Calculated properties

Calculations on the neutral point defect N_i in In4Ca9N [P-1, no. 2] (28-atom cell) with N12 yield a density of states N(E) averaged over approximately E_F ± 0.4 eV of 0.626 states/eV per atom.
Calculations on Pd5Y2Ge2 [P4/mmm, no. 123] with r2SCAN yield a density of states N(E) averaged over approximately E_F ± 0.4 eV of 0.351 states/eV per atom.
Calculations on Al4Mo [P1, no. 1] with HSE06 yield a density of states N(E) averaged over approximately E_F ± 0.4 eV of 0.254 states/eV per atom.
Calculations on the point defect Bi_Nb in 1T-NbTe2 (25% Bi) with rMS-RPBEl yield a density of states N(E) averaged over approximately E_F ± 0.4 eV of 0.576 states/eV per atom.
Calculations on Zr2HfSe3Te3 [P3m1, no. 156] with r²SCAN+D3(BJ) yield a density of states N(E) averaged over approximately E_F ± 0.4 eV of 0.204 states/eV per atom.
With HSE03, we obtain for Sn3Ta2Se10 [P-3m1, no. 164] a density of states N(E) averaged over approximately E_F ± 0.4 eV of 0.250 states/eV per atom.
With MS0, we obtain for the neutral point defect Ba_i in AgRh3Ba8 [R-3m, no. 166] (24-atom cell) a density of states N(E) averaged over approximately E_F ± 0.4 eV of 0.672 states/eV per atom.
With LDA, we obtain for ZrFeRhGa [F-43m] a density of states N(E) averaged over approximately E_F ± 0.4 eV of 0.424 states/eV per atom.
With r²SCAN+SOC, we obtain for a neutral Hf-on-Sc antisite in ScHf2ZrN4 [P2/m] (32-atom cell) a density of states N(E) averaged over approximately E_F ± 0.4 eV of 0.284 states/eV per atom.
Calculations on the point defect Ta_Mo (15-fold site) in NiMo3B3 [Cmcm, no. 63] (1 in 18) with PBEsol yield a density of states N(E) averaged over approximately E_F ± 0.4 eV of 0.374 states/eV per atom.
With PBEsol, we obtain for the neutral point defect Ir_Pt in PtIr7 [Fm-3m, no. 225] (32-atom cell) a density of states N(E) averaged over approximately E_F ± 0.4 eV of 1.000 states/eV per atom.
Calculations on the neutral point defect Ta_Nb (site 2 of 2) in MoNb2TaS8 [Cm, no. 8] (24-atom cell) with vdW-DF2 yield a density of states N(E) averaged over approximately E_F ± 0.4 eV of 0.588 states/eV per atom.
With r²SCAN+SOC, we obtain for In6AgBa [P4/mmm, no. 123] a density of states N(E) averaged over approximately E_F ± 0.4 eV of 0.314 states/eV per atom.
With r²SCAN+SOC, we obtain for the point defect Bi_W (15-fold site) in W5Si3 [C2/c, no. 15] (1 in 20) a density of states N(E) averaged over approximately E_F ± 0.4 eV of 0.531 states/eV per atom.
Calculations on the neutral point defect Ni_Al (12-fold site) in Al2NiTi [P3m1, no. 156] (36-atom cell) with r2SCAN yield a density of states N(E) averaged over approximately E_F ± 0.4 eV of 0.627 states/eV per atom.
Calculations on the point defect Ge_In in InMn4Nb [F-43m, no. 216] (1 in 4) with HSE06 yield a density of states N(E) averaged over approximately E_F ± 0.4 eV of 0.494 states/eV per atom, a DOS spin polarization near E_F of -16.95 %, a cell spin magnetic moment of 52.82 μB and a largest on-site spin moment of 3.665 μB.